According to SevenNet-0 (machine-learned potential), the neutral N_{i} defect in L12 MnNi3 (Mn-rich case, periodic cell with 32 atoms) has a defect formation energy of 0.66 eV.
At the GGA-PBE level, a (110)-oriented HfSnS4 surface [No. 74] (7.8 Å thick film) shows a calculated band gap of 0.85 eV.
At the LDA level, Ta2NbC3 [No. 71] shows a density of states within about 0.4 eV of the Fermi level of 0.338 states/eV per atom.
At the r²SCAN level, a (11-20)-oriented CsCrS2 surface [No. 166] (7.3 Å thick film) shows an electron affinity of 2.49 eV.